{"formula": "Ca1 H1 Mn1 P1", "sg": "P63mc, #186", "case": "fixed CaZnPH cell", "xc": "DFT (PBEsol)", "average DOS within approximately ±0.2 eV of the Fermi level [states/eV per atom]": 0.566, "spin polarization P close to the Fermi level [%]": -12.02, "maximum site-projected spin moment [μB]": 3.426}
{"formula": "Y2Co3RuGe4", "sg": "P-4m2", "xc": "DFT (PBEsol)", "spin polarization P close to the Fermi level [%]": 26.19, "VRH shear modulus G [GPa]": 64.39, "VRH Young's modulus [GPa]": 167.2, "C11 [GPa]": 206.3, "C12 [GPa]": 75.88, "C13 [GPa]": 117.6}
{"formula": "Co1 Fe3 Hf4", "sg": "Pmmm, #47", "xc": "PET-OMat-S (machine-learned potential)", "VRH shear modulus G [GPa]": 69.89, "VRH Young's modulus [GPa]": 183.2, "Poisson's ratio (Hill)": 0.311, "polycrystalline P-wave velocity [km/s]": 4.490, "isotropic aggregate VS [km/s]": 2.353, "θD from the mean sound velocity [K]": 314.5}
{"formula": "Ag4 Br1 Cl2 I1", "sg": "I-4, #82", "xc": "hybrid DFT (HSE06)", "electron effective mass [mₑ]": 0.29}
{"formula": "B4 In1 N2 Sb3", "sg": "R3m, #160", "xc": "rev-vdW-DF2", "mean atomic volume [Å^3/atom]": 15}
{"formula": "V5 W2", "sg": "I4/mmm, #139", "xc": "DFT (PBEsol)", "mean atomic volume [Å^3/atom]": 14}
{"formula": "Ge1 Ni7", "sg": "P-6m2, #187", "case": "+3.6% (0001) biaxial strain, out-of-plane dimension fixed", "xc": "SevenNet-l3i5 (machine-learned potential)", "E(ε) − E(0) [meV/atom]": 37.74, "half-trace of the in-plane stress tensor (compression negative) [GPa]": 13.86}
{"formula": "H11 Na2 O8 P1", "sg": "Pmn21, #31", "xc": "PBEsol+D3(BJ)", "calculated electronic band gap [eV]": 5.5}
{"formula": "RhCu7", "sg": "P-6m2", "case": "at 5 GPa", "xc": "DFT (r2SCAN)", "volume strain εV [%]": -3.162}
{"formula": "Al1 As3 Ga3 P1", "sg": "P3m1, #156", "xc": "SCAN+rVV10", "hole effective mass (harmonic mean over directions) [mₑ]": 0.181}
{"formula": "K1 O6 Rb1 U2", "sg": "Fm-3m, #225", "case": "uniaxial [111] strain of +3%", "xc": "hybrid DFT (HSE06)", "net magnetization [Bohr magnetons per atom]": 0.2}
{"formula": "Ga3 Ge2 O14 Sr3 Ta1", "sg": "P321, #150", "xc": "r2SCAN+D3(BJ)", "electron effective mass [mₑ]": 0.46}
{"formula": "Ag1 F6 Ru1", "sg": "P-31c, #163", "xc": "DFT (PBEsol)", "C44 [GPa]": 11.04, "maximum site-projected spin moment [μB]": 1.664, "Poisson's ratio (Hill)": 0.255, "polycrystalline P-wave velocity [km/s]": 2.181, "isotropic aggregate VS [km/s]": 1.250, "θD from the mean sound velocity [K]": 167.5}
{"formula": "Nb6 Pb1 Ti1", "sg": "Amm2, #38", "xc": "DFT (r2SCAN)", "density ρ [g/cm^3]": 9.069, "mean NN distance [Å]": 2.835, "cell length a [Å]": 3.418, "lattice parameter b [Å]": 9.312, "c-axis lattice parameter [Å]": 9.347, "⟨d⟩ from the Pb site to its 14 NNs [Å]": 3.138}
{"formula": "La4Ta2O11", "sg": "P-1", "xc": "DFT (PBEsol)", "mean atomic volume [Å^3/atom]": 14}
{"formula": "Al1 Ga4 In1 O12 Sc2", "sg": "C2, #5", "case": "uniaxial [100] strain of -1%", "xc": "DFT (PBEsol)", "electron effective mass [mₑ]": 0.34}
{"formula": "Al1 Ni12 P3", "sg": "P4/mmm, #123", "xc": "r2SCAN+rVV10", "mean atomic volume [Å^3/atom]": 10}
{"formula": "Hf3 Si1 Sn1", "sg": "Cmmm, #65", "xc": "PET-OMat-S (machine-learned potential)", "remark": "without LO-TO splitting", "highest optical phonon frequency at Γ [cm^-1]": 335}
{"formula": "natrochalcite-type RbH3Cu2S2O10", "xc": "DFT (PBEsol)", "remark": "not the ground state", "formation energy [eV/atom]": -1.3}
{"formula": "Bi1 La1 S1", "sg": "P4/nmm, #129", "case": "under biaxial strain of -0.8% in the (001) plane", "xc": "DFT (r2SCAN)", "cell length a [Å]": 4.263, "c-axis lattice parameter [Å]": 9.175, "density ρ [g/cm^3]": 7.567, "mean NN distance [Å]": 2.928, "shortest bond length from Bi to its first coordination sphere [Å]": 3.014, "maximum distance from Bi to its first-shell neighbors [Å]": 3.014}
{"formula": "MoPt3", "sg": "Pm-3m", "case": "+1.5% biaxial strain in the (001) plane, other dimensions held", "xc": "PBEsol+SOC", "net magnetization [Bohr magnetons per atom]": 0.4}
{"formula": "Se6 Sn2 V1", "sg": "C2/m, #12", "case": "uniaxial [010] strain of +1%", "xc": "r2SCAN+D3(BJ)", "average DOS within approximately ±0.2 eV of the Fermi level [states/eV per atom]": 0.316, "spin polarization P close to the Fermi level [%]": 72.33, "maximum site-projected spin moment [μB]": 1.448, "E(ε) − E(0) [meV/atom]": 0.560, "uniaxial tensile stress (negative in compression) [GPa]": 0.835}
{"formula": "Cr1 O6 Sn2", "sg": "P42/mnm, #136", "case": "uniaxial [110] strain of -2.4%", "xc": "PBEsol+SOC", "net magnetization [Bohr magnetons per atom]": 0.2}
{"formula": "Cr2 Ge2 Sc1", "sg": "I4/mmm, #139", "xc": "HSEsol", "net magnetization [Bohr magnetons per atom]": 0.0}